r²SCAN+rVV10 predicts that the reaction P(SiH3)3(g) → P(SiH3)2* + SiH3* (dissociative adsorption) at neighbouring atoms of two dimers in one row (bare Si and bare Si) on otherwise hydrogen-terminated Si(001) 2x1 surface (surface supercell of 2.36 nm²) (remark: this method missed its lab check on barriers; a lower path may exist) has an activation barrier (from the adsorbed state) of 0.09 eV, a transition-state energy (relative to the separated reactants) of -1.32 eV and a reverse barrier of 1.47 eV.
DFT (r2SCAN) gives the F–Zr complex (F_O–Zr_Si) in α-quartz SiO₂ (ground-state structure at each charge state q) (remark: not checked against measurements) a relaxation volume (charge -1, Fermi level at the valence band top) of 31.1 Å³, a relaxation volume (charge -1, Fermi level at the conduction band bottom) of 16.2 Å³, a slope of the formation energy with tensile biaxial strain in the (001) plane (charge -1, Fermi level at the valence band top) of -143 meV/%, a slope of the formation energy with tensile strain under uniaxial stress along [100] (charge -1, Fermi level at the valence band top, minimum over orientations) of -115 meV/% and a slope of the formation energy with tensile strain under uniaxial stress along [100] (charge -1, Fermi level at the valence band top, maximum over orientations) of 2 meV/%.